First-principles data

CoIr2RuSi8 (space group P2/m)
functional: PET-OMat-S (machine-learned potential)
lowest zone-center optical phonon frequency (negative if imaginary): 55.88 cm-1